First-principles data

SiSCl (P-1) was studied in r²SCAN+rVV10, where its average Bader volume of Si equals 9.0 Å^3, its average Bader volume of S equals 35.8 Å^3 and its average Bader volume of Cl equals 33.8 Å^3. Within r2SCAN meta-GGA, monoclinic ZnCoY (C2/m) is found to have an average Bader volume of Y of 15.9 Å^3, an average Bader volume of Co of 19.2 Å^3 and an average Bader volume of Zn of 18.9 Å^3. CaLaAgSi3 (Fmmm) was studied in r2SCAN meta-GGA, where its average Bader volume of Ca equals 14.6 Å^3, its average Bader volume of La equals 22.7 Å^3, its average Bader volume of Ag equals 25.4 Å^3 and its average Bader volume of Si equals 23.3 Å^3. orthorhombic FeTlI3 (Pnma) was studied in r²SCAN+U+rVV10, where its average Bader volume of Tl equals 31.2 Å^3, its average Bader volume of Fe equals 13.5 Å^3 and its average Bader volume of I equals 41.3 Å^3. Within r2SCAN meta-GGA, orthorhombic AlCr5Nb6 (Immm) is found to have an average Bader volume of Nb of 16.1 Å^3, an average Bader volume of Cr of 14.1 Å^3 and an average Bader volume of Al of 14.0 Å^3. Within r2SCAN meta-GGA, orthorhombic In4CuPdSc2 (Amm2) is found to have an average Bader volume of Sc of 13.2 Å^3, an average Bader volume of Pd of 22.8 Å^3, an average Bader volume of Cu of 18.1 Å^3 and an average Bader volume of In of 23.4 Å^3. Within r2SCAN meta-GGA, tetragonal InNi5V (P4/mmm) is found to have an average Bader volume of V of 8.9 Å^3, an average Bader volume of Ni of 12.5 Å^3 and an average Bader volume of In of 19.4 Å^3. monoclinic WTaSe4 (Pm) was studied in r²SCAN+rVV10, where its average Bader volume of Ta equals 13.4 Å^3, its average Bader volume of W equals 14.9 Å^3 and its average Bader volume of Se equals 24.9 Å^3. Within r2SCAN meta-GGA, CaAl2Si2O8 (P-3c1) is found to have an average Bader volume of Ca of 12.4 Å^3, an average Bader volume of Al of 3.5 Å^3, an average Bader volume of Si of 2.8 Å^3 and an average Bader volume of O of 17.1 Å^3. orthorhombic IrRhMoV (Pmmm) was studied in r2SCAN meta-GGA, where its average Bader volume of V equals 9.3 Å^3, its average Bader volume of Mo equals 13.4 Å^3, its average Bader volume of Rh equals 15.5 Å^3 and its average Bader volume of Ir equals 18.0 Å^3. Within r²SCAN+rVV10, trigonal Ba6N3IBr2 (P-3m1) is found to have an average Bader volume of Ba of 27.8 Å^3, an average Bader volume of N of 22.0 Å^3, an average Bader volume of I of 45.6 Å^3 and an average Bader volume of Br of 38.5 Å^3. Within r2SCAN meta-GGA, cubic GaRuCrV (F-43m) is found to have an average Bader volume of V of 10.3 Å^3, an average Bader volume of Cr of 11.7 Å^3, an average Bader volume of Ru of 18.6 Å^3 and an average Bader volume of Ga of 13.1 Å^3. Within r²SCAN+rVV10, triclinic C6H6CdN4O4 (P-1) is found to have an average Bader volume of Cd of 14.5 Å^3, an average Bader volume of C of 9.3 Å^3, an average Bader volume of O of 16.6 Å^3, an average Bader volume of N of 13.2 Å^3 and an average Bader volume of H of 4.6 Å^3. Within r²SCAN+rVV10, monoclinic SnAg2Se2 (C2/c) is found to have an average Bader volume of Ag of 19.7 Å^3, an average Bader volume of Sn of 23.3 Å^3 and an average Bader volume of Se of 29.9 Å^3. tetragonal Ga3Zn4MgCa2 (P-4m2) was studied in r2SCAN meta-GGA, where its average Bader volume of Ca equals 14.8 Å^3, its average Bader volume of Mg equals 7.3 Å^3, its average Bader volume of Zn equals 21.9 Å^3 and its average Bader volume of Ga equals 23.5 Å^3. triclinic Mo3V3Ti (P-1) was studied in r2SCAN meta-GGA, where its average Bader volume of Ti equals 10.4 Å^3, its average Bader volume of V equals 12.4 Å^3 and its average Bader volume of Mo equals 18.4 Å^3. orthorhombic Cu4Ni2Sr3P6 (Immm) was studied in r2SCAN meta-GGA, where its average Bader volume of Sr equals 17.3 Å^3, its average Bader volume of Ni equals 12.6 Å^3, its average Bader volume of Cu equals 12.6 Å^3 and its average Bader volume of P equals 20.6 Å^3. cubic TaAgBa2O6 (Fm-3m) was studied in r2SCAN meta-GGA, where its average Bader volume of Ag equals 12.5 Å^3, its average Bader volume of Ba equals 22.0 Å^3, its average Bader volume of Ta equals 8.8 Å^3 and its average Bader volume of O equals 12.8 Å^3. Within r2SCAN meta-GGA, orthorhombic FeTi4N2 (Cmcm) is found to have an average Bader volume of Ti of 9.7 Å^3, an average Bader volume of Fe of 19.8 Å^3 and an average Bader volume of N of 11.5 Å^3. Within r2SCAN meta-GGA, orthorhombic Al3Co (Pnma) is found to have an average Bader volume of Co of 31.7 Å^3 and an average Bader volume of Al of 8.1 Å^3. Ta5Se2 (I4/mmm) was studied in r²SCAN+rVV10, where its average Bader volume of Ta equals 16.8 Å^3 and its average Bader volume of Se equals 23.7 Å^3. tetragonal Ga2ZnRh4Co (P4/mmm) was studied in r2SCAN meta-GGA, where its average Bader volume of Co equals 10.2 Å^3, its average Bader volume of Rh equals 16.0 Å^3, its average Bader volume of Zn equals 10.2 Å^3 and its average Bader volume of Ga equals 10.9 Å^3. Within r²SCAN+rVV10, rhombohedral Pb3CaBr8 (R-3m) is found to have an average Bader volume of Ca of 14.1 Å^3, an average Bader volume of Pb of 25.2 Å^3 and an average Bader volume of Br of 39.8 Å^3. monoclinic C3H7NO2S (cysteine) (P21/c) was studied in r²SCAN+rVV10, where its average Bader volume of C equals 6.8 Å^3, its average Bader volume of H equals 4.7 Å^3, its average Bader volume of O equals 17.1 Å^3, its average Bader volume of N equals 12.8 Å^3 and its average Bader volume of S equals 31.5 Å^3.